Calculated properties

| formula | space group | case | theory | remark | result |
|---|---|---|---|---|---|
| Mg2SiO4(001) | Fddd | thickness t = 5.4 Å | rigid-ion Morse (force field) | - | surface energy 1.4 J/m2 |
| TiMo3S8 | Pmm2 | neutral S vacancy (site 1 of 4), 24-atom cell, from the pure elements | HSE06+D3(BJ) | doubtful: it includes the strain energy of another functional's geometry | defect formation energy 2.9 eV |
| Y3Ru2Zn | P4/mmm | - | WC | - | calculated band gap 0.0 eV |
| InGa4NAs4 | Cm | neutral As vacancy (site 4 of 4), 30-atom cell, from the pure elements | DFT (LDA) | doubtful: it includes the strain energy of another functional's geometry | defect formation energy 2.6 eV |
| nickel gallium arsenide (Ni9Ga2As) | P4/mmm | C_i^×, 48-atom supercell | DFT-PBEsol | - | density of states within about 0.4 eV of the Fermi level 0.769 states/eV per atom; net spin moment of the cell 0.000 μB; largest spin moment on one atom 0.000 μB |
| Ag2GaAl4 | R-3m | (11-20) surface, 4.5 Å film | DFT-PBEsol | - | surface energy 1.0 J/m2 |
| indium aluminum carbide (InAl2C) | P63/mmc | (10-10) surface plane, thickness t = 13.5 Å | HISS | - | density of states within about 0.2 eV of the Fermi level 0.181 states/eV per atom |
| intermetallic Ti5TaIn4 | P4/mmm | V_Ta^×, 40-atom supercell | DFT-PBEsol | - | density of states within about 0.4 eV of the Fermi level 0.969 states/eV per atom |
| Ag8Au2Sn2BiSb3 | Fmm2 | - | DFT-r2SCAN | - | energy of formation 0.1 eV/atom |
| KMgZn3Bi3 | R3m | - | PET-OMat-S (machine-learned potential) | - | bulk modulus 22 GPa |
| intermetallic BaMgZnGa2(100) | I-4m2 | thickness t = 9.1 Å | DFT (LDA) | - | work function 3.5 eV |
| intermetallic Ba2Ag3ZnAl4 | P-4m2 | Ag_Al^× (site 1 of 3), 40-atom supercell | optPBE-vdW | - | density of states within about 0.4 eV of the Fermi level 0.611 states/eV per atom |
| L12 FePd3 | Pm-3m | Al substituting for Fe, 1 in 8 | r²SCAN+rVV10 | - | density of states within about 0.4 eV of the Fermi level 0.676 states/eV per atom; spin polarisation near the Fermi level -35.93 %; net spin moment of the cell 31.05 μB; largest spin moment on one atom 3.567 μB |
| Ge2SiN4 | R3m | Ga substituting for Si (4-fold site), 1 in 4 | DFT-r2SCAN | - | lattice constant a 5.736 Å; lattice constant c 14.11 Å; mean distance from the doped site to its 4 nearest neighbours 1.930 Å; change in volume per atom 2.255 % |
| intermetallic Nb7Mo(100) | I4/mmm | thickness t = 9.2 Å | DFT-r2SCAN | - | surface energy 2.3 J/m2 |
| rubidium lithium iron fluoride (Rb2LiFeF6) | Fm-3m | - | DFT-r2SCAN | - | largest spin moment on one atom 4.253 μB |